Simulation summary

* orthorhombic thallium niobium selenide (TlNbSe3) (Cmc21, orthorhombic): HSE06 calculated bandgap 0.00 eV
* B19 IrW, gap: HSE06: an index that was given by hand (remark: with an index that was given by hand) mask ΔBF between two pitches 6.7 nm, thickness needed to block 193 nm light to OD 3 36 nm, contrast for dense lines and spaces on the mask 92.8 %, n (film, λ = 193 nm) 2.10
* rhombohedral Dy3FO4 (R-3m, rhombohedral), temperature: 300: Boltzmann equation in r2SCAN isotropic average of the lattice thermal conductivity at 300 K at the r2SCAN level 3.6 W m-1 K-1, smallest eigenvalue of the κ_L tensor at 300 K (r2SCAN-BTE) 2.77 W m-1 K-1, r2SCAN Boltzmann-transport lattice thermal conductivity anisotropy (highest/lowest direction) at 300 K 1.45, mean phonon Γ/ω (r2SCAN, 300 K) 3.2 %, Wigner coherence term as a fraction of the total lattice thermal conductivity at 300 K (r2SCAN, Boltzmann transport) 12.96 %
* hexagonal silver gold antimonide (Ag3Au2Sb) (P-62m, hexagonal): r2SCAN+rVV10 intraband plasma frequency for a-axis polarisation 6.26 eV, b-axis plasma frequency 6.26 eV, ω_p,c 6.90 eV, largest principal plasma frequency 6.90 eV
* dolomite (calcium magnesium carbonate): r²SCAN heat of formation -2.33 eV atom⁻¹; vs expt.: formation enthalpy -2326.3 kJ/mol (dolomite, 298 K)
* monoclinic CaLi2O4 (C2/m, monoclinic): BSE on r2SCAN linear dichroism in O K-edge XAS 16.24 Mb, energy of the first O K-edge peak below the conduction band minimum (BSE) 4.7 eV
* rhombohedral lithium osmium aluminum hydride (LiOsAlH6) (R3, rhombohedral): HSE06 net magnetization 0.00 μB/atom
* orthorhombic Al15P11Si3 (Pmm2, orthorhombic): r²SCAN cell volume per atom 20.7 Å3/atom